{"formula": "orthorhombic BaO6Pt2Sr", "sg": "Amm2", "xc": "DFT (PBEsol)", "mean electron effective mass [m_e]": 1.53}
{"formula": "monoclinic Ba2C2Te", "sg": "C2/m", "xc": "DFT (PBEsol)", "remark": "doubtful", "mean electron effective mass [m_e]": 0.50}
{"formula": "monoclinic Cs2KLa3Se6", "sg": "C2/m", "xc": "DFT (PBEsol)", "remark": "doubtful", "mean electron effective mass [m_e]": 0.51}
{"formula": "KMgRhCl6", "sg": "P312", "xc": "DFT (PBEsol)", "remark": "doubtful", "mean electron effective mass [m_e]": 4.95}
{"formula": "monoclinic BaCl2N6Sr", "sg": "Pm", "xc": "r2SCAN meta-GGA", "mean electron effective mass [m_e]": 1.10}
{"formula": "monoclinic Br4I2Rb2Se", "sg": "C2/m", "xc": "BEEF-vdW", "remark": "doubtful", "mean electron effective mass [m_e]": 0.45}
{"formula": "tetragonal Cd5S4Te", "sg": "I-4", "xc": "BLYP+D3(BJ)", "mean electron effective mass [m_e]": 0.10}
{"formula": "tetragonal Ag2S2Sr", "sg": "I41/amd", "xc": "r2SCAN meta-GGA", "mean electron effective mass [m_e]": 0.34}